Within transition-state theory on rev-vdW-DF2//r2SCAN+rVV10, the reaction O-H* + HfCl4 → O-HfCl3* + HCl at a full inhibitor layer of (tert-butyl)(dimethylamino)dimethylsilane (bound by SiMe2(tBu)(NMe2) + H* → SiC6H15* + C2H7N; 2.1 per nm²) on amorphous SiO2 film surface with an areal OH density of 4.1/nm² (A = 1.45 nm², P = 10 Pa) (remark: not checked against measurements; one patch of a glass that a learned potential made; the slab has a lower form; with estimated vibrations) is found to have a Arrhenius activation energy of the reaction from the adsorbed state (250 °C) of 0.75 eV, a log10 of the rate constant of the reaction from the adsorbed state in s⁻¹ (250 °C) of 5.8, a log10 of the reverse rate constant in s⁻¹ (250 °C) of 11.4 and a log10 of the reaction probability per collision (250 °C) of -6.8.

The reaction O-H* + HfCl4 → O-HfCl3* + HCl at a full inhibitor layer of 3-hexyne (bound by hexyne + H* → C6H11*; 2.8 per nm²) on Cu2O(100) surface bearing 5.6 bridging OH groups per nm², representing the native oxide of copper (A = 1.43 nm², P = 10 Pa) was studied in transition-state theory on HSE06-D3(BJ)//r2SCAN+rVV10 (remark: not checked against measurements; a higher saddle may lie on the way; an unconfirmed saddle; the rate leaves out the wait in a deeper state, so may be far too fast; with estimated vibrations), where its Arrhenius activation energy of the reaction from the adsorbed state (250 °C) equals 0.92 eV, its log10 of the rate constant of the reaction from the adsorbed state in s⁻¹ (250 °C) equals 4.2 and its log10 of the reaction probability per collision (250 °C) equals -0.5.